{"formula": "NiGaO3", "sg": "P6_3/mmc, No. 194", "case": "+0.5% biaxial strain in the (11-20) plane", "xc": "rev-vdW-DF2", "DOS near EF (about ±0.2 eV) [states/eV per atom]": 0.259, "DOS spin polarization near EF [%]": 98.60, "maximum local spin moment [Bohr magnetons]": 0.750}
{"formula": "SrAg2S2", "sg": "I4/mmm, No. 139", "xc": "r2SCAN", "E_form [eV per atom]": -0.96}
{"formula": "NbMn", "sg": "Pm-3m", "xc": "r2SCAN", "DOS near EF (about ±0.2 eV) [states/eV per atom]": 0.292, "avg. Fermi velocity vF [10⁵ m/s]": 7.137}
{"formula": "zirconium diselenide", "sg": "R-3m, No. 166", "case": "at 3 GPa", "xc": "r2SCAN+D3(BJ)", "lattice parameter a [angstrom]": 3.735, "cell parameter along the c axis [angstrom]": 18.12, "density [g/cm3]": 5.670, "avg. NN distance rNN [angstrom]": 2.669, "minimum first-shell coordination distance d_min of Zr [angstrom]": 2.669, "longest Zr bond length in the first coordination shell [angstrom]": 2.669, "measured": "ZrSe2 (hexagonal, P-3m1) at ambient pressure: density = 5.48 g/cm³"}
{"formula": "Hf2VS2Se4", "sg": "P3m1, No. 156", "xc": "vdW-DF-cx", "net magnetization [μ_B/atom]": 0.12}
{"formula": "scandium vanadate", "sg": "P2/c, No. 13", "case": "-1.6% uniaxial strain along [010]", "xc": "PBEsol", "remark": "doubtful: two programs disagree under PBEsol", "static k value": 30.1}
{"formula": "HfTaW2Mo4", "sg": "P4/mmm, No. 123", "xc": "HSE06", "remark": "doubtful: it includes the strain energy of another functional's geometry", "E_form [eV per atom]": -0.07}
{"formula": "2H-tungsten diselenide", "case": "-3% uniaxial strain along [0001], other dimensions held", "xc": "rev-vdW-DF2", "energy difference ΔE with respect to the unstrained lattice [meV atom⁻¹]": 3.750, "stress along the uniaxial loading direction (positive for tension) [GPa]": -2.018}